DFT results

Task: estimate the r²SCAN result for Pd10SeS [P-1].
Answer: average distance from S to its 8 nearest neighbors 2.522 Å